{"compound": "WSSe", "system": "neutral S monovacancy in a sheet, calculated in a cell of 36 atoms", "method": "PBE", "remark": "doubtful", "VBM depth below vacuum [eV]": 5.71}
{"compound": "CdCaAsBr (11-20)", "space_group": "P-6m2, No. 187", "system": "film 9.6 angstroms in thickness", "method": "PBE", "VBM depth below vacuum [eV]": 4.49}
{"compound": "Ga4AlAs5", "space_group": "Imm2", "system": "(100) surface, 4.0 Å film", "method": "PBEsol", "VBM depth below vacuum [eV]": 5.33}
{"compound": "InN", "system": "(11-20) film, about 7 Å thick, with Sc for the outermost In", "method": "PBE", "VBM depth below vacuum [eV]": 3.51}